Simulation summary

Crystal, Space group, System, Functional, Remark, Result, observed
C5P4, No. 161, at 0.5 gigapascals, rVV10, -, volume 20.1 Å³ per atom, -
Cd3HgZn2S6, No. 156, -, optB88-vdW, -, computed smallest direct gap 0.601 eV, -
α-quartz germanium dioxide, No. 154, -, HSE06, -, computed smallest direct gap 5.399 eV, "band gap = 6.6 eV (hexagonal, quartz type)"
VNi5, No. 12, -, HSE06, without LO-TO splitting, highest zone-center phonon frequency 283 cm⁻¹, -
WNb3Si3Ge, No. 6, -, PBEsol, -, density 8.215 g/cm³; mean distance to the nearest neighbour 2.583 Å; lattice constant a 5.475 Å; lattice constant b 2.948 Å; lattice constant c 7.759 Å; β of the conventional cell 90.14 °, -
GeSn6C, No. 156, -, LDA, -, density of states within about 0.2 eV of the Fermi level 0.266 states/eV per atom, -
LiRuF6, No. 149, "ε_biax = +3% in the (11-20) plane, all other strains zero", DD-PBE0, -, computed band gap 6.31 eV, -
GeHfO4, No. 65, -, PBEsol, -, hole mass (harmonic mean over directions) 1.677 m_e; shear modulus (Hill average) 115.4 GPa; Young's modulus (Hill average) 297.1 GPa; Poisson's ratio (Hill average) 0.287; longitudinal speed of sound in a polycrystal 6.997 km/s, -
scandium aluminate perovskite, -, -, r2SCAN, -, computed band gap 5.19 eV, -
As2O2Se, No. 139, -, PBEsol, -, formation energy -0.59 eV per atom, -
Y3As2Bi, No. 164, under biaxial strain of -0.8% in the (0001) plane, PBEsol, without LO-TO splitting, highest zone-center phonon frequency 202 cm⁻¹, -
B2 ZrCo, Pm-3m, -, PBEsol, not the ground state; without LO-TO splitting, highest zone-center phonon frequency 184 cm⁻¹, -
L12 FePd3, No. 221, -, MS-PBEl, -, density of states within about 0.2 eV of the Fermi level 0.706 states/eV per atom; mean Fermi velocity 3.706 10⁵ m/s; spin polarisation near the Fermi level -43.15 %; largest spin moment on one atom 3.446 μB, "ordered moment = 2.73 μB (Cu3Au type, for Fe, 300 K, neutron diffraction and magnetization)"
In4Al3P6Bi, No. 8, -, PBEsol, doubtful, hole mass (harmonic mean over directions) 0.292 m_e, -
Sn3SSe5, No. 156, -, r2SCAN+D3(BJ), -, formation energy -0.46 eV per atom, -
ZrPtCoZn, No. 119, -, HSEsol, -, computed band gap 0.00 eV, -